Task: estimate the PBE result for Pb<sub>3</sub>Cd<sub>3</sub>Se<sub>2</sub>STe<sub>3</sub> (Cm).
Answer: mean Se–neighbor distance (6 nearest neighbors) 3.015 Å and mean S–neighbor distance (6 nearest neighbors) 2.939 Å

Task: estimate the LDA result for Ag<sub>3</sub>Cr<sub>3</sub>SeS<sub>2</sub>Te<sub>3</sub> (Cm).
Answer: mean Se–neighbor distance (6 nearest neighbors) 2.662 Å and mean S–neighbor distance (6 nearest neighbors) 2.504 Å

Task: estimate the PBEsol result for Sn<sub>2</sub>Ge<sub>4</sub>TeSe<sub>5</sub> (P1).
Answer: mean Se–neighbor distance (6 nearest neighbors) 2.888 Å

Task: estimate the PBE+D3(BJ) result for ordered BiSb<sub>3</sub>Se<sub>0.5</sub>S<sub>0.5</sub>Te<sub>5</sub> (Pm).
Answer: mean Se–neighbor distance (6 nearest neighbors) 3.021 Å and mean S–neighbor distance (6 nearest neighbors) 2.973 Å

Q: What does PBE give for ordered Ti<sub>4</sub>CSe<sub>0.5</sub>S<sub>0.5</sub> (C222)?
A: The mean Se–neighbor distance (6 nearest neighbors) is 2.362 Å.

Task: estimate the PBEsol result for Sn<sub>3</sub>Ge<sub>3</sub>Se<sub>2</sub>STe<sub>3</sub> (Cm).
Answer: mean Se–neighbor distance (6 nearest neighbors) 2.903 Å and mean S–neighbor distance (6 nearest neighbors) 2.857 Å